With SevenNet-l3i5 (machine-learned potential), we obtain for Ti3Mo3Ge2Si (P-62m, hexagonal) an E_form of -0.62 eV/atom.
With HSE06, we obtain for the (001) surface plane of Sc2CrC2 (C2/m, monoclinic) (16.5 Å film) a work function Φ of 3.18 eV.
With HSE06+D3(BJ), we obtain for a neutral Mo vacancy (site 2 of 2) in Mo2V2S7Se (P3m1) (36-atom cell) a DOS within ~0.4 eV of EF of 0.047 states/eV per atom, a spin polarization near the Fermi level of 20.95 %, a total spin magnetic moment of the cell of 6 Bohr magnetons and a max. atomic spin moment ms of 1.097 Bohr magnetons.
With HISS, we obtain for the (11-20) surface plane of CuGePS (R3m, rhombohedral) (7.5 Å film) a theoretical minimum direct band gap of 1.845 eV.
With BEEF-vdW, we obtain for Pt4Ni (I4/m, tetragonal) a net spin moment of 0.35 Bohr magnetons per atom.
With PBEsol, we obtain for the (001) surface of NdSF (P4/nmm) (13.6 Å film) an ionization energy of 5.81 eV.
With r²SCAN+rVV10, we obtain for Cu2CdGeS3Se (Cm, monoclinic) an E_form of -0.53 eV/atom.
With HSE06, we obtain for Li at the Pd position (Li(Pd)) in hexagonal palladium monotelluride (1 in 16) a substitution energy of -0.70 eV.
With WC, we obtain for Rh substituting for Pt (next to 3 Pt and 3 Te) in mitrofanovite Pt3Te4 (R-3m) (16.7% Rh) a DOS within ~0.4 eV of EF of 0.401 states/eV per atom.
With HISS, we obtain for a neutral Ta-on-Cu antisite in TaIr2Cu (P4/mmm) (32-atom cell) a DOS within ~0.4 eV of EF of 0.286 states/eV per atom.
Calculations on Sc2FeS4 (I41/amd, tetragonal) with OFR2 yield a DOS within ~0.4 eV of EF of 0.340 states/eV per atom, a spin polarization near the Fermi level of -95.39 % and a max. atomic spin moment ms of 3.262 Bohr magnetons.
Calculations on In2AlNP2 (Imm2) with HSE06 yield an E_form of -0.28 eV/atom.
With HSE06, we obtain for a neutral H interstitial defect (H(i)) in In3Ga3PSb5 (Cm, monoclinic) (36-atom cell) a theoretical max. energy gap near EF of 0.495 eV and a theoretical ε(lowest unoccupied) − ε(highest occupied) of 0.000 eV.
Calculations on a two-dimensional crystal of LiZnCl3 (Cmc21, orthorhombic) (2 layers) with LDA yield an orientationally averaged effective hole mass (harmonic average) of 2.872 m_e.
Calculations on a (311)-oriented slab of ytterbium trialuminide (YbAl3) (about 8 Å thick, with Pb for the outermost Al) with PBEsol (remark: doubtful) yield a DOS within ~0.2 eV of EF of 1.094 states/eV per atom.
With PET-OMat-S (machine-learned potential), we obtain for neutral Nb on the W site (Nb(W)) in Ta3NbW2Ru2 (Pmm2, orthorhombic) (32-atom cell, from the pure elements) an E_f of 0.03 eV.
With mBEEF, we obtain for Ta at the La position (Ta(La)) (site 1 of 2) in cubic lanthanum oxide (1 in 16) a total spin magnetic moment of the cell of 2 Bohr magnetons and a max. atomic spin moment ms of 0.083 Bohr magnetons.
With r²SCAN+rVV10, we obtain for Fe at the Ta position (Fe(Ta)) in A15 Ta3Au (1 in 24) a substitution energy of 0.52 eV.
With r2SCAN, we obtain for a neutral Mo vacancy (V(Mo)) (site 2 of 2) in TaNbMo2C2 (P3m1, trigonal) (24-atom cell) an average outward movement of the atoms coordinating the defect site of 0.019 angstrom and a max. displacement of host atoms of 0.094 angstrom.
Calculations on Ni3Co2Pt (Pm, monoclinic) with r2SCAN yield a net spin moment of 1.07 Bohr magnetons per atom.
With PBEsol, we obtain for Mn at the Mg position (Mn(Mg)) in Mg3Y2Cu (P63/mmc, hexagonal) (5.56% Mn) a DOS within ~0.4 eV of EF of 1.009 states/eV per atom, a spin polarization near the Fermi level of -6.28 %, a total spin magnetic moment of the cell of 2.411 Bohr magnetons and a max. atomic spin moment ms of 3.361 Bohr magnetons.
With PET-MAD-S 1.6+D3(BJ) (machine-learned potential), we obtain for HgZnCd2S4 (Amm2, orthorhombic) a transverse acoustic velocity vT in polycrystalline form of 1.758 km/s and an elastic Debye temperature θD of 205.9 K.
Calculations on a neutral Mo vacancy (V(Mo)) (site 4 of 4) in Mo2STe3 (P3m1, trigonal) (36-atom cell, from the pure elements) with r2SCAN (remark: doubtful: it includes the strain energy of another functional's geometry) yield an E_f of 3.42 eV.
With PBEsol, we obtain for the (100) surface plane of CsHO (Pnma, orthorhombic) (8.8 Å film) a γ_surf of 0.23 J m⁻².